We ran r²SCAN on Ca2TiGeO6 (P4/mmm) and found that its B/G ratio is 1.61, its compressional wave velocity is 9.02 km s⁻¹, its speed of sound (transverse waves) is 5.26 km s⁻¹, its average speed of sound is 5.83 km s⁻¹, its Debye temp. is 783 K and its minimum phonon thermal conductivity is 2.2 W m⁻¹ K⁻¹.